KTaOBr<sub>4</sub> (C2); G₀W₀@r2SCAN; computed excess of the least direct gap over the band gap by G0W0, before the exciton 0.00 eV
Mg<sub>2</sub>IrAl (P6<sub>3</sub>/mmc); r²SCAN; shear modulus 45 GPa; Young's modulus 118 GPa